Simulation summary

At the r2SCAN level, NaBa3BiO6 [R-3c] shows a density of 6.45 g/cm³, an energy above competing phases of -104 meV/atom and a cohesive energy of 4.69 eV/atom.
According to r2SCAN+rVV10, TlNb6Te8 [P-3] has a density of 8.06 g/cm³, an energy above competing phases of -3 meV/atom, a cohesive energy of 4.74 eV/atom and a states at Fermi level of 0.36 per eV per atom.